Simulation summary

compound & space group & system & theory & trapping energy [eV] & level below conduction band [eV] & distortion energy [eV] & hopping barrier [eV] \\
\hline
rhombohedral Ti$_{3}$Y$_{4}$GeO$_{14}$ & R-3m, No. 166 & small electron polaron & DFT (r2SCAN) & 0.56 & 1.42 & 0.86 & 0.12 \\